Computed values

crystal & symmetry & case & functional & remark & highest Γ-point phonon frequency [cm-1] \\
\hline
cubic AgHfPdSn & F-43m & - & r2SCAN meta-GGA & without LO-TO splitting & 135 \\
trigonal P$_{2}$TiW & P-3m1 & - & HISS & without LO-TO splitting & 441 \\
tetragonal Bi$_{2}$OS$_{2}$ & P4/nmm & (110) in-plane biaxial strain of -3% & rVV10 & without LO-TO splitting & 460 \\
Pb4CdS5 & I4/m & - & DFT (PBEsol) & without LO-TO splitting & 227 \\
cubic Au$_{3}$S$_{4}$Ta & P-43m & - & DFT (PBEsol) & without LO-TO splitting & 379 \\
trigonal AsGaIn$_{2}$P$_{2}$ & P3m1 & - & r2SCAN meta-GGA & without LO-TO splitting & 337 \\
Ni2PtAg3Bi6 & R-3 & +1% biaxial strain in the (0001) plane, other dimensions held & PET-OMAD-S (machine-learned potential) & without LO-TO splitting & 168 \\
trigonal AlGa$_{4}$Sb$_{6}$Sc & P3m1 & - & PET-OMAD-S (machine-learned potential) & without LO-TO splitting & 313 \\
trigonal Cd$_{3}$S$_{2}$Se$_{4}$Zn$_{3}$ & P3m1 & - & r2SCAN meta-GGA & without LO-TO splitting & 320 \\
BaRaCaSeO$_6$ & F-43m & - & r2SCAN+D3(BJ) & without LO-TO splitting & 702 \\
LaPtI & P-3m1 & +2.25% biaxial strain in the (0001) plane, other dimensions held & HSE06+D3 & without LO-TO splitting & 164 \\
LiLaNCl & R3m & - & PET-OMAD-S+D3(BJ) (machine-learned potential) & without LO-TO splitting & 567 \\